First-principles data

C<sub>42</sub>H<sub>30</sub>N<sub>2</sub>O<sub>2</sub> (space group P-1, No. 2) by r2SCAN+rVV10 -> m<sub>e</sub>* 4.60 m_0
In<sub>3</sub>Tl<sub>2</sub>CsI<sub>6</sub> (space group C2/m, No. 12) by r2SCAN+rVV10 -> zz component of the Cs electric-field-gradient tensor in its principal axis system 6.74 ×10²¹ V/m², η<sub>Q</sub>(Cs) 0.15, Cs quadrupolar coupling magnitude 0.559 MHz, maximum cesium nuclear quadrupole resonance (NQR) frequency 0.120 MHz, zz component of the Tl electric-field-gradient tensor in its principal axis system -6.31 ×10²¹ V/m², η<sub>Q</sub>(Tl) 0.22